First-principles data

| compound | case | functional | remark | result |
|---|---|---|---|---|
| amorphous phase of In-Ga-Zn-O with 5:1:3 cation stoichiometry | O atom (bonded to 2 In, 1 Ga and 1 Zn; 2.94 Å from the defect) at an O vacancy holding one H (charge +1; as H on metal; the missing O was bonded to 1 Ga and 2 Zn; nearest metals Ga at 1.8 Å, Zn at 2.0 Å, Zn at 2.3 Å, Zn at 2.9 Å and Zn at 3.2 Å) | r2SCAN meta-GGA | not checked against measurements; a learned potential made the glass; without the cell's charged background, about 0.2 eV higher per unit of positive charge; with the core hole its sign may differ | initial-state O 1s core-level binding energy shift relative to the O average in the defect-free film 0.83 eV; initial-state chemical shift of the O 1s XPS binding energy from the same atom's defect-free value 0.04 eV |
| amorphous In-Ga-Zn oxide (In:Ga:Zn = 2:1:1) | O atom (bonded to 1 In, 1 Ga and 2 Zn; 2.99 Å from the defect) at an O vacancy (charge 0; the missing O was bonded to 3 In and 1 Zn; nearest metals Zn at 1.7 Å, In at 1.8 Å, In at 2.2 Å, In at 2.6 Å and Zn at 3.5 Å) | r2SCAN meta-GGA | not checked against measurements; a learned potential made the glass; with the core hole its sign may differ | initial-state O 1s core-level binding energy shift relative to the O average in the defect-free film -0.29 eV; initial-state chemical shift of the O 1s XPS binding energy from the same atom's defect-free value -0.02 eV |
| amorphous InGaZnO4 | O atom (bonded to 1 In, 1 Ga and 1 Zn; 2.70 Å from the defect) at interstitial H (charge -1; as H on metal; nearest metals Zn at 1.6 Å, In at 1.9 Å, Zn at 2.6 Å, Ga at 3.0 Å and In at 3.3 Å) | r2SCAN meta-GGA | not checked against measurements; a learned potential made the glass; usually not the lowest form at this charge; without the cell's charged background, about 0.2 eV higher per unit of positive charge; with the core hole its sign may differ | initial-state O 1s core-level binding energy shift relative to the O average in the defect-free film 0.13 eV; initial-state chemical shift of the O 1s XPS binding energy from the same atom's defect-free value 0.29 eV |
| amorphous indium zinc oxide with an atomic In:Zn ratio of 1:3 | O atom (neighbours Zn at 1.90 Å (which has 4 O), In at 2.12 Å (5 O), Zn at 2.17 Å (5 O), In at 2.18 Å (6 O)), defect-free, melt-quenched sample 3 | r2SCAN meta-GGA | not checked against measurements; a learned potential made the glass | initial-state O 1s core-level binding energy shift relative to the O average in the defect-free film 0.27 eV |
| amorphous phase of In-Ga-Zn-O with 1:1:4 cation stoichiometry | O atom (bonded to 1 In and 3 Zn; 3.36 Å from the defect) at an O vacancy holding one H (charge -1; as H on metal; the missing O was bonded to 4 Zn; nearest metals Zn at 1.9 Å, Zn at 2.1 Å, Zn at 2.1 Å, Zn at 2.8 Å and Zn at 3.0 Å) | r2SCAN meta-GGA | not checked against measurements; a learned potential made the glass; it may ionize in a larger cell; metals trap two of the electrons, and in HSE06 such forms are almost never as stable as charge +1; without the cell's charged background, about 0.2 eV higher per unit of positive charge; with the core hole its sign may differ | initial-state O 1s core-level binding energy shift relative to the O average in the defect-free film -0.10 eV; initial-state chemical shift of the O 1s XPS binding energy from the same atom's defect-free value -0.21 eV |
| amorphous In-Ga-Zn oxide (In:Ga:Zn = 3:2:1) | O atom (bonded to 1 In, 1 Ga and 1 Zn; 2.81 Å from the defect) at interstitial H (charge -1; as H on metal; nearest metals In at 1.9 Å, In at 1.9 Å, Zn at 2.7 Å, In at 3.2 Å and In at 3.3 Å) | r2SCAN meta-GGA | not checked against measurements; a learned potential made the glass; usually not the lowest form at this charge; without the cell's charged background, about 0.2 eV higher per unit of positive charge; with the core hole its sign may differ | initial-state O 1s core-level binding energy shift relative to the O average in the defect-free film -0.37 eV; initial-state chemical shift of the O 1s XPS binding energy from the same atom's defect-free value -0.13 eV |
| amorphous In-Ga-Zn oxide (In:Ga:Zn = 1:3:6) | O atom (bonded to 2 In and 1 Zn; 3.18 Å from the defect) at an O vacancy holding two H (charge +2; as one H on metal and a hydroxyl; the missing O was bonded to 1 Ga and 3 Zn; nearest metals Ga at 1.8 Å, Zn at 2.1 Å, Zn at 2.3 Å, Zn at 2.8 Å and Zn at 3.3 Å) | r2SCAN meta-GGA | not checked against measurements; a learned potential made the glass; the structure isn't a minimum in HSE06; without the cell's charged background, about 0.2 eV higher per unit of positive charge; with the core hole its sign may differ | initial-state O 1s core-level binding energy shift relative to the O average in the defect-free film 0.07 eV; initial-state chemical shift of the O 1s XPS binding energy from the same atom's defect-free value 0.28 eV |
| amorphous phase of In-Ga-Zn-O with 1:2:1 cation stoichiometry | O atom (bonded to 1 In, 1 Ga and 1 Zn; to 2 In, 1 Ga and 1 Zn without the defect; 3.72 Å from the defect) at an O vacancy holding one H (charge +1; as H on metal; the missing O was bonded to 1 In and 2 Ga; nearest metals Ga at 1.9 Å, In at 2.0 Å, Ga at 2.9 Å, In at 3.1 Å and Zn at 3.3 Å) | r2SCAN meta-GGA | not checked against measurements; a learned potential made the glass; includes a lasting rearrangement of the glass; without the cell's charged background, about 0.2 eV higher per unit of positive charge; with the core hole its sign may differ | initial-state O 1s core-level binding energy shift relative to the O average in the defect-free film -0.15 eV; initial-state chemical shift of the O 1s XPS binding energy from the same atom's defect-free value -0.14 eV |
| amorphous Ga-Zn oxide (Ga:Zn = 2:1) | O atom (bonded to 2 Ga and 1 Zn; 3.94 Å from the defect) at an O vacancy holding one H (charge -1; as H on metal; the missing O was bonded to 3 Ga; nearest metals Ga at 1.4 Å, Ga at 1.6 Å, Ga at 2.2 Å, Ga at 3.4 Å and Zn at 3.4 Å) | r2SCAN meta-GGA | not checked against measurements; a learned potential made the glass; metals trap two of the electrons, and in HSE06 such forms are almost never as stable as charge +1; without the cell's charged background, about 0.2 eV higher per unit of positive charge; with the core hole its sign may differ | initial-state O 1s core-level binding energy shift relative to the O average in the defect-free film -0.66 eV; initial-state chemical shift of the O 1s XPS binding energy from the same atom's defect-free value -0.23 eV |
| amorphous In-Ga oxide (In:Ga = 1:1) | O atom (neighbours Ga at 1.84 Å (which has 4 O), Ga at 1.88 Å (4 O), In at 2.08 Å (5 O); 3.06 Å from the defect) at interstitial H (charge -1; as H on metal; nearest metals In at 1.7 Å, In at 2.0 Å, Ga at 3.2 Å, Ga at 3.5 Å and In at 3.5 Å) | r2SCAN meta-GGA | not checked against measurements; a learned potential made the glass; usually not the lowest form at this charge; includes a lasting rearrangement of the glass; without the cell's charged background, about 0.2 eV higher per unit of positive charge; with the core hole its sign may differ | initial-state O 1s core-level binding energy shift relative to the O average in the defect-free film 0.39 eV; initial-state chemical shift of the O 1s XPS binding energy from the same atom's defect-free value 0.34 eV |
| amorphous phase of In-Ga-Zn-O with 1:3:2 cation stoichiometry | O atom (neighbours Ga at 1.80 Å (which has 4 O), Ga at 1.83 Å (4 O), Ga at 2.01 Å (5 O); 2.87 Å from the defect) at an O vacancy holding two H (charge 0; as two H on metals; the missing O was bonded to 2 Ga and 1 Zn; nearest metals Ga at 1.9 Å, Ga at 2.0 Å, Zn at 2.2 Å, Ga at 3.1 Å and Ga at 3.2 Å) | r2SCAN meta-GGA | not checked against measurements; a learned potential made the glass; with the core hole its sign may differ | initial-state O 1s core-level binding energy shift relative to the O average in the defect-free film -0.51 eV; initial-state chemical shift of the O 1s XPS binding energy from the same atom's defect-free value -0.49 eV |
| amorphous In-Ga-Zn oxide (In:Ga:Zn = 5:1:6) | O atom (bonded to 2 In and 2 Zn; 3.10 Å from the defect) at an O vacancy holding one H (charge +1; as H on metal; the missing O was bonded to 3 In; nearest metals In at 2.1 Å, In at 2.3 Å, In at 2.6 Å, In at 2.9 Å and In at 3.3 Å) | r2SCAN meta-GGA | not checked against measurements; a learned potential made the glass; without the cell's charged background, about 0.2 eV higher per unit of positive charge; with the core hole its sign may differ | initial-state O 1s core-level binding energy shift relative to the O average in the defect-free film -0.10 eV; initial-state chemical shift of the O 1s XPS binding energy from the same atom's defect-free value 0.11 eV |
| amorphous gallium zinc oxide with an atomic Ga:Zn ratio of 1:5 | O atom (bonded to 4 Zn; 2.76 Å from the defect) at interstitial H (charge -1; as H on metal; nearest metals Zn at 1.6 Å, Zn at 1.7 Å, Zn at 2.2 Å, Zn at 2.8 Å and Zn at 3.2 Å) | r2SCAN meta-GGA | not checked against measurements; a learned potential made the glass; usually not the lowest form at this charge; includes a lasting rearrangement of the glass; without the cell's charged background, about 0.2 eV higher per unit of positive charge; with the core hole its sign may differ | initial-state O 1s core-level binding energy shift relative to the O average in the defect-free film -0.43 eV; initial-state chemical shift of the O 1s XPS binding energy from the same atom's defect-free value -0.11 eV |
| amorphous In-Zn oxide (In:Zn = 2:1) | O atom (bonded to 1 In and 3 Zn; 3.24 Å from the defect) at an O vacancy (charge +2; the missing O was bonded to 3 In; nearest metals In at 2.2 Å, In at 2.4 Å, In at 2.6 Å, In at 3.2 Å and Zn at 3.3 Å) | r2SCAN meta-GGA | not checked against measurements; a learned potential made the glass; without the cell's charged background, about 0.2 eV higher per unit of positive charge; with the core hole its sign may differ | initial-state O 1s core-level binding energy shift relative to the O average in the defect-free film 0.35 eV; initial-state chemical shift of the O 1s XPS binding energy from the same atom's defect-free value 0.13 eV |
| amorphous phase of In-Ga-Zn-O with 4:1:1 cation stoichiometry | O atom (bonded to 4 In; 3.47 Å from the defect) at interstitial H (charge +1; as a hydroxyl; nearest metals In at 2.6 Å, In at 2.6 Å, In at 2.7 Å, In at 3.2 Å and In at 3.5 Å) | r2SCAN meta-GGA | not checked against measurements; a learned potential made the glass; the structure isn't a minimum in HSE06; without the cell's charged background, about 0.2 eV higher per unit of positive charge; with the core hole its sign may differ | initial-state O 1s core-level binding energy shift relative to the O average in the defect-free film 0.18 eV; initial-state chemical shift of the O 1s XPS binding energy from the same atom's defect-free value 0.05 eV |
| amorphous phase of In-Ga-Zn-O with 1:1:2 cation stoichiometry | O atom (bonded to 2 Ga and 2 Zn; 3.64 Å from the defect) at an O vacancy holding one H (charge -1; as H on metal; the missing O was bonded to 1 In and 2 Zn; nearest metals Zn at 1.6 Å, Zn at 1.9 Å, In at 2.0 Å, Zn at 3.0 Å and Zn at 3.1 Å) | r2SCAN meta-GGA | not checked against measurements; a learned potential made the glass; it may ionize in a larger cell; metals trap two of the electrons, and in HSE06 such forms are almost never as stable as charge +1; without the cell's charged background, about 0.2 eV higher per unit of positive charge; with the core hole its sign may differ | initial-state O 1s core-level binding energy shift relative to the O average in the defect-free film 0.21 eV; initial-state chemical shift of the O 1s XPS binding energy from the same atom's defect-free value -0.12 eV |